DFT results

Within hybrid DFT (HSE06), an added Cl atom (bonded to 1 Si at 2.07 Å; 4.3 Å into the amorphous Si4O5N2 from the interface) at a Si dangling bond (backed by two N and one O) with added Cl (charge 0; 4.2 Å into the amorphous Si4O5N2 from the interface) in a stack of Si₄O₅N₂ on (001)-oriented Si (remark: one small model of the interface) is found to have a Cl IAO charge (ground state) of -0.30 e.
An added Cl atom (bonded to 1 Si at 2.03 Å; 2.4 Å into the amorphous SiO2 from the interface) at a Si dangling bond (backed by two O and one Si) with added Cl (charge 0; 1.8 Å into the amorphous SiO2 from the interface) in a stack of SiO₂/Si₀.₇₅Ge₀.₂₅(110) strained to Si was studied in hybrid DFT (HSE06) (remark: one small model of the interface), where its Cl IAO charge (ground state) equals -0.28 e.